First-principles data

P4/mmm MnIr(101) on P42/mnm FeF2(101) was studied in r²SCAN+rVV10, where its shortest interatomic distance across the interface equals 2.09 Å and its interface dipole potential step ΔV equals 0.47 eV. P63/mmc Sr(0001) on P-3m1 Nd2O3(0001) was studied in r²SCAN+rVV10, where its shortest interatomic distance across the interface equals 2.46 Å and its interface dipole potential step ΔV equals 0.27 eV. Within r²SCAN+rVV10, the magnesium germanium phosphide (101) [I4̄2d]/silver gallium sulfide (101) [I4̄2d] interface, fit 3 is found to have a shortest interatomic distance across the interface of 2.37 Å. Within r²SCAN+rVV10, Pmmn Ag3Sn(100) on R3m InSe(0001) is found to have a shortest interatomic distance across the interface of 2.98 Å and an interface dipole potential step ΔV of 0.14 eV. Within r²SCAN+rVV10, the LaRu₂(111) [Fd3̄m]/beryllium oxide (0001)A [P6₃mc] interface is found to have a shortest interatomic distance across the interface of 2.22 Å and an interface dipole potential step ΔV of 0.15 eV. Within r²SCAN+rVV10, the gold(100) [Fm3̄m]/Ca₄Bi₂O(001) [I4/mmm] interface is found to have a shortest interatomic distance across the interface of 2.74 Å and an interface dipole potential step ΔV of 1.87 eV. Within r²SCAN+rVV10, P-3m1 Sb2Te(0001) on Fm-3m K2SiF6(111) is found to have a shortest interatomic distance across the interface of 3.41 Å and an interface dipole potential step ΔV of 0.28 eV. Fm-3m Au(100) on Pnma Sn2S3(001) was studied in r²SCAN+rVV10, where its shortest interatomic distance across the interface equals 2.39 Å and its interface dipole potential step ΔV equals 0.36 eV.